Computed values

Task: estimate the HSE06+SOC result for electrons as charge carriers in In2MoO6 (space group P4_2/mnm).
Answer: Seebeck coefficient at 600 K (doping 1e+18 per cm³) -549 μV/K, Seebeck coefficient at 600 K (doping 1e+19 per cm³) -352 μV/K, Seebeck coefficient at 600 K (doping 1e+20 per cm³) -170 μV/K and Seebeck coefficient at 600 K (doping 1e+21 per cm³) -58 μV/K

Q: What does HSE06+SOC give for electrons as charge carriers in Nb2Ru3Si2 (space group R3m)?
A: The Seebeck coefficient at 600 K (doping 1e+18 per cm³) is -516 μV/K, the Seebeck coefficient at 600 K (doping 1e+19 per cm³) is -331 μV/K, the Seebeck coefficient at 600 K (doping 1e+20 per cm³) is -150 μV/K and the Seebeck coefficient at 600 K (doping 1e+21 per cm³) is -42 μV/K.

Q: What does HSE06+SOC give for positive charge carriers (holes) in NaP15 (space group P-1)?
A: The Seebeck coefficient at 600 K (doping 1e+18 per cm³) is 719 μV/K, the Seebeck coefficient at 600 K (doping 1e+19 per cm³) is 521 μV/K, the Seebeck coefficient at 600 K (doping 1e+20 per cm³) is 323 μV/K and the Seebeck coefficient at 600 K (doping 1e+21 per cm³) is 129 μV/K.

Q: What does HSE06+SOC give for electrons as charge carriers in K2Pb2O3 (space group I2_13)?
A: The Seebeck coefficient at 600 K (doping 1e+18 per cm³) is -512 μV/K, the Seebeck coefficient at 600 K (doping 1e+19 per cm³) is -316 μV/K, the Seebeck coefficient at 600 K (doping 1e+20 per cm³) is -146 μV/K and the Seebeck coefficient at 600 K (doping 1e+21 per cm³) is -50 μV/K.